First-principles data

rhombohedral lanthanum aluminate (space group R-3c), complex formed by a Ca dopant on a La site and a F dopant on an O site, most stable configuration of each charge state | HSE (remark: rough, as the host's stress is far from linear; depends on the cell's size; not checked against measurements) | minimum principal component of the elastic dipole tensor for q = 0 (positive = expansive) -10.8 eV | middle principal value of the elastic dipole tensor P_ij at q = 0 (positive = expands the crystal) -7.9 eV | P_1 in the 0 charge state (elastic dipole principal values ordered P_1 ≥ P_2 ≥ P_3, positive for dilatation of the crystal) 14.1 eV
ordered PbZr0.5Ti0.5O3 (space group R3m), Pt dopant on a Pb site, at the 3a Wyckoff position with 9 O nearest neighbours, average distance 2.77 Å | r²SCAN | nearest-neighbour Pt–O distance, charge state 0 2.04 Å | Δr(Pt) from the lattice site, q = 0 1.52 Å
protolytic elimination of HCl from Ti(CH3)(NH2)Cl2 + NH3 to form Ti(CH3)(NH2)2Cl in the gas phase | transition-state theory with Eckart tunneling on ωB97M-V//ωB97X-D3(BJ) (remark: this method missed its lab check on rates) | base-10 logarithm of the high-pressure-limit probability of reaction per collision at 100 °C -13.4 | base-10 logarithm of the high-pressure-limit probability of reaction per collision at 200 °C -11.5 | base-10 logarithm of the high-pressure-limit probability of reaction per collision at 300 °C -10.2 | base-10 logarithm of the high-pressure-limit probability of reaction per collision at 400 °C -9.3
AlN (aluminum nitride), complex formed by a Be dopant on an Al site and an Y dopant on an Al site, charge -1, atom: N with 1 Be at 1.74 Å, 2 Al at 1.83 Å and 1 Y at 2.13 Å, 1.7 Å from the defect | PBEsol ΔSCF on r2SCAN geometries (remark: such values missed their lab check) | ΔE_B(N 1s) relative to the perfect crystal -1.47 eV
HfZrO4 (space group Pc), Al on Hf's site next to interstitial H, polar orthorhombic phase, Hf and Zr in alternate (001) planes, charge -1, spin 1/2, about C1 symmetry, nucleus: Zr with 7 O at 2.04 to 2.31 Å, 3.55 Å from the atom with the most spin | HSE (remark: hardly checked against measurements for such a metal; this charge is never the stable one; the orbital term is left out, and may be large; the isotropic part lacks core polarization) | Zr-91 spin-dipolar hyperfine constant A_dip (A∥ = A_iso + 2A_dip) 0.54 MHz
reaction 5 Ti(CH3CH(CH3)O)4(g) + 3 SiH4(g) → Ti5Si3(s) + 20 CH3C(CH3)O(g) + 16 H2(g) | r2SCAN+rVV10//rev-vdW-DF2 (remark: this method missed its lab check, putting depositions too far uphill) | reaction energy from total electronic energies 32.06 eV | reaction free energy at 200 °C with each gas at 1 bar 8.22 eV | reaction free energy at 300 °C with each gas at 1 bar 4.02 eV | reaction free energy at 400 °C with each gas at 1 bar -0.19 eV
additional silver atom in the amorphous HfO2 matrix, q = +2, E_F = E_g/2 above the VBM, average of the lowest-energy sites of all cells | r²SCAN (remark: not checked against measurements; a learned potential made the glass; charge or spin leaves the guest in some cells; the glass settled further in some cells) | solution energy relative to bulk Ag 3.30 eV | E_sol (ref. free Ag atom) 0.43 eV
amorphous In-Ga-O with In:Ga = 2:1, O atom (bonded to 3 In and 1 Ga at 1.97 to 2.23 Å), defect-free, melt-quenched sample 8 | r2SCAN with semicore states (remark: such values missed their lab check; a learned potential made the glass) | ¹⁷O C_Q 1.61 MHz
α-quartz SiO2 (space group P3221), F on O's site next to a vacancy of O, net spin 0 μB at charge +3 and 1 μB at charge +2, in a metastable form at charge +3 | r²SCAN (remark: one charge is never the lowest (negative U); the pair isn't bound at some charges; an unsure charge correction; from an extrapolated curve; such values missed their lab check) | reorganisation energy λ for q = +3, starting at the q = +2 equilibrium geometry 2.09 eV
silicon nitride wet-etch step in which aqueous H3O⁺ breaks the Si-N bond of the model cluster Si(OH)3-NHSiH3 by acid hydrolysis, cluster-continuum, 1 added explicit waters, etchant at 1 M, addition–elimination via an adduct | DLPNO-CCSD(T)/CBS//B3LYP-D4 plus ωB97M-V/SMD solvation (remark: this method missed its lab check; with so few waters the separated reactants lie too high, so the etchant seems too reactive) | Gibbs free energy of association of the separated reactants into the reactant complex at 25 °C 6.8 kJ/mol | G(TS1) − G(separated reactants) for Si–O formation at 25 °C 14.8 kJ/mol | ΔG_IM relative to the sum of the isolated reactants (adduct intermediate, T = 25 °C) 7.6 kJ/mol | Gibbs free energy of TS2 (Si–N bond cleavage with H transfer) relative to the separated reactants at 25 °C 26.6 kJ/mol | free energy of the product complex with respect to the isolated reactants at 25 °C -54.3 kJ/mol
F on N's site with added H near the interface of Al2O3 on GaN(0001), in the GaN, 0.4 Å away from interface 1 with Al2O3, gallium face (0001) | HSE (remark: one site in one model; a metastable level; this method missed its lab check) | ε(+3/+2) − E_VBM, GaN 2.32 eV | ε(+2/+1) − E_VBM, GaN 0.93 eV
SiO2-covered Si3N4, Si dangling bond (backed by three N) with P in place of the Si (charge +1; spin moment 1 μB; 2.0 Å into the amorphous Si3N4 from the interface; nearest its centre are P at 0.0 Å, N at 1.6 Å and N at 1.6 Å) in a stack | PBEsol on HSE06 geometries (remark: atoms' shifts narrowly missed their lab check; one small model of the interface) | defect-induced initial-state N 1s binding-energy shift for one atom 1.6 Å from the defect center (lower-valued of 2 site types at that distance) 1.65 eV | defect-induced N 1s BE shift without final-state effects (one atom 1.6 Å from the defect center, higher signed value of the 2 site types there) 1.90 eV | defect-induced initial-state N 1s core-level shift for one atom 1.7 Å from the defect center 1.76 eV | defect-induced initial-state Si 2p binding-energy shift averaged over 2 atoms 2.8 Å from the defect center 0.85 eV | defect-induced initial-state Si 2p core-level shift for one atom 3.0 Å from the defect center 0.85 eV | defect-induced initial-state Si 2p core-level shift for one atom 3.1 Å from the defect center 0.84 eV